Within PBEsol, the (10-10) surface of Mo2CoNi2Si4 (P-3m1) (6.5 Å film) is found to have a vacuum work function of 4.80 eV. Within PBEsol, F<sub>O</sub> (site 2 of 2) in a sheet of molybdenum dichloride dioxide (MoO<sub>2</sub>Cl<sub>2</sub>) (1-in-8 replacement) is found to have a net spin magnetic moment per cell of 1 μ_B. The (100) surface of BaAuIn2Ge (I4mm) (7.0 Å film) was studied in optB88-vdW (remark: doubtful: it includes the strain energy of another functional's geometry), where its surface energy per unit area equals 0.69 J/m². ordered Ba<sub>0.5</sub>Ca<sub>1.5</sub>SnSb<sub>2</sub> (C2) was studied in r2SCAN (remark: doubtful: it includes the strain energy of another functional's geometry), where its ΔE<sub>mix</sub> vs. Immm Ba<sub>2</sub>SnSb<sub>2</sub> and Immm Ca<sub>2</sub>SnSb<sub>2</sub> equals 27.35 meV/atom. Within HSE06, the (110) surface plane of WHfO<sub>4</sub> (I4<sub>1</sub>md) (film 7.2 angstroms in thickness) is found to have a theoretical band gap of 0.63 eV. Va<sub>Se</sub><sup>0</sup> (site 7 of 9) in Sn<sub>3</sub>Ti<sub>2</sub>SSe<sub>9</sub> (P1) (supercell size: 30 atoms) was studied in r2SCAN+D3(BJ), where its DOS within ~0.4 eV of E<sub>F</sub> equals 0.227 states/eV per atom. The (100) surface plane of Pd<sub>2</sub>HfSi<sub>2</sub> (I4/mmm) (film 3.9 angstroms in thickness) was studied in vdW-DF3-opt1 (remark: doubtful: it includes the strain energy of another functional's geometry), where its surface energy per unit area equals 1.79 J/m². Within PBEsol, Cu<sub>4</sub>Mn<sub>3</sub>Ge<sub>2</sub> (P-62m) is found to have a volume per atom of 12.4 Å3/atom.